ZrNH (P21/m)
functional: r2SCAN
calculated band-gap energy: 1.45 eV

PtSnTe (Pca2₁, #29)
functional: HSE06
calculated band-gap energy: 0.20 eV

TiNbO₃N (P2₁, #4)
functional: DD-RSH-CAM with spin-orbit coupling
calculated band-gap energy: 3.73 eV

Cs2SmReN4 (P21/m)
functional: DD-r2SCANH
remark: 4f levels left out
calculated band-gap energy: 3.86 eV

Ba2La2Nd2Mg3HfTa2O18 (P21/c)
functional: r2SCAN
remark: 4f levels left out
calculated band-gap energy: 4.66 eV

TlBiTiSnO₆ (R3m, #160)
functional: DD-r2SCANH with spin-orbit coupling
calculated band-gap energy: 3.22 eV

LiGa₃As₂Se₂ (P4̄m2, #115)
functional: evGW0
calculated band-gap energy: 2.13 eV

Rb9In4As7 (P-1)
functional: HSE06
calculated band-gap energy: 0.99 eV

VP₂O₇ (P2₁/c, #14)
functional: HSE06
calculated band-gap energy: 2.75 eV

BiMg₂GaO₆ (R3, #146)
functional: HSE06
calculated band-gap energy: 3.11 eV

MgHfS3 (R-3)
functional: HSE06
calculated band-gap energy: 2.70 eV

Lu2IBr5 (F222)
functional: HSE06
calculated band-gap energy: 4.64 eV